Computed values

1. zincblende AsGa (space group F-43m), shear strain of +0.75% between the [110] and [001] directions: GFN1-xTB (tight binding) strain energy 0.146 meV per atom, shear stress 0.263 GPa
2. zinc-blende ZnSe (space group F-43m), +2% biaxial strain in the (001) plane, other dimensions held: PBEsol strain energy 6.244 meV per atom, mean in-plane stress σ∥ (positive = tensile) 2.594 GPa
3. hexagonal diamond Si, [11-20] axis strained uniaxially by +1.5%: r2SCAN strain energy 2.520 meV per atom, uniaxial stress (tension positive) 2.664 GPa
4. wurtzite CdS, (0001) biaxial strain, ε = +1.5%: PBEsol strain energy 2.893 meV per atom, mean in-plane stress σ∥ (positive = tensile) 1.401 GPa
5. ferroelectric NNaO2, (010) biaxial strain, ε = -0.5%: r2SCAN strain energy 0.237 meV per atom, mean in-plane stress σ∥ (positive = tensile) -0.277 GPa
6. cubic InP (space group F-43m), +2% (111) biaxial strain, out-of-plane dimension fixed: Vashishta (force field) strain energy 10.04 meV per atom, mean in-plane stress σ∥ (positive = tensile) 3.021 GPa
7. MoSi2-type PdTi2 (space group I4/mmm), (001) biaxial strain, ε = -1.5%: MACE-MPA-0 (machine-learned potential) strain energy 3.184 meV per atom, mean in-plane stress σ∥ (positive = tensile) -2.033 GPa
8. K2Te (space group Fm-3m), +2% uniaxial strain along [001]: PBEsol strain energy 0.769 meV per atom, uniaxial stress (tension positive) 0.383 GPa
9. LiNO3 (space group R-3c), (0001) biaxial strain, ε = +2.4%: PET-OMAD-S (machine-learned potential) strain energy 3.973 meV per atom, mean in-plane stress σ∥ (positive = tensile) 2.624 GPa
10. AlBN2 (space group P3m1), [1-100] axis strained uniaxially by -2.25%: PET-OMat-S (machine-learned potential) strain energy 4.679 meV per atom, uniaxial stress (tension positive) -8.132 GPa
11. Ga3Ni2 (space group P-3m1), (0001) biaxial strain, ε = +1%: PET-OMAD-S (machine-learned potential) strain energy 2.156 meV per atom, mean in-plane stress σ∥ (positive = tensile) 2.515 GPa
12. omega-Ti, (0001) biaxial strain, ε = -1%: MEAM (force field) strain energy 2.716 meV per atom, mean in-plane stress σ∥ (positive = tensile) -2.489 GPa
13. Si2CSn (space group Fmm2), +1% uniaxial strain along [001]: PET-OMat-S (machine-learned potential) strain energy 0.866 meV per atom, uniaxial stress (tension positive) 1.503 GPa
14. rocksalt HfN, [110] axis strained uniaxially by +0.8%: PET-OMat-S (machine-learned potential) strain energy 0.723 meV per atom, uniaxial stress (tension positive) 2.425 GPa
15. rutile O2Sn (space group P42/mnm), (001) biaxial strain, ε = -2.4%: rigid-ion Morse (force field) strain energy 18.29 meV per atom, mean in-plane stress σ∥ (positive = tensile) -10.54 GPa
16. rhombohedral GeTe, [1-100] axis strained uniaxially by -3%: SCAN strain energy 6.563 meV per atom, uniaxial stress (tension positive) -2.458 GPa
17. AlB2-type YB2 (space group P6/mmm), -1.5% biaxial strain in the (10-10) plane: PET-MAD-S 1.6 (machine-learned potential) strain energy 5.959 meV per atom, mean in-plane stress σ∥ (positive = tensile) -5.357 GPa
18. cubic Mg2Si, (110) biaxial strain, ε = +1%: PET-OMAD-S (machine-learned potential) strain energy 1.551 meV per atom, mean in-plane stress σ∥ (positive = tensile) 1.169 GPa
19. BeS3Zn2 (space group P3m1), (10-10) biaxial strain, ε = +2%: PET-OMat-S+D3(BJ) (machine-learned potential) strain energy 6.622 meV per atom, mean in-plane stress σ∥ (positive = tensile) 2.979 GPa
20. ordered Mg0.5Zn0.5O (space group P4/mmm), shear strain of +1.5% between the [001] and [100] directions: AM05+U strain energy 0.788 meV per atom, shear stress 1.852 GPa
21. YAlN2 (space group P3m1), +1.5% biaxial strain in the (0001) plane: MACE-MPA-0+D3(BJ) (machine-learned potential) strain energy 3.659 meV per atom, mean in-plane stress σ∥ (positive = tensile) 2.594 GPa
22. CaC2-I (space group I4/mmm), +1.5% uniaxial strain along [110], other dimensions held: PBEsol strain energy 1.060 meV per atom, uniaxial stress (tension positive) 1.556 GPa
23. cubic AsB (space group F-43m), [110] axis strained uniaxially by -1.5%: r2SCAN strain energy 3.241 meV per atom, uniaxial stress (tension positive) -5.038 GPa
24. ordered ZnS0.5Se0.5 (space group P-4m2), (001) biaxial strain, ε = -2%: r2SCAN+rVV10 strain energy 5.312 meV per atom, mean in-plane stress σ∥ (positive = tensile) -1.968 GPa